First-principles data

We ran rVV10 on C₆H₅BrN₂ [#2] and found that its volume is 12.1 Å³ per atom. We ran r2SCAN+D3(BJ) on Hf₂NbSnS₈ [#10] and found that its volume is 21.8 Å³ per atom. When V₅Ru₃ [#123] is calculated with DFT-LDA, the density of states within about 0.2 eV of the Fermi level is 1.113 states/eV per atom. We ran rev-vdW-DF2 on 1T-zirconium ditelluride (-1.6% uniaxial strain along [1-100]) and found that its density of states within about 0.2 eV of the Fermi level is 0.336 states/eV per atom, its mean Fermi velocity is 4.946 10⁵ m/s, its energy relative to the unstrained cell is 1.568 meV/atom and its uniaxial stress, positive in tension is -1.033 GPa. We ran HSE06 hybrid DFT on Sr₄TaNbO₉ [#158] and found that its computed band gap is 5.53 eV. We ran HSE06+D3 on Hf₄SnS₃Se₇ [#156] (+0.8% uniaxial strain along [1-100]) and found that its volume is 25.0 Å³ per atom. We ran r2SCAN meta-GGA on LiPtSn [#216] and found that its bulk modulus is 89 GPa. We ran MS0 on Pd₅ZnBi [#123] and found that its reflectance at 589 nm is 67.61 %, its refractive index at 589 nm is 2.543, its extinction coefficient at 589 nm is 4.341, its refractive index at 193 nm is 1.209 and its extinction coefficient at 193 nm is 1.636.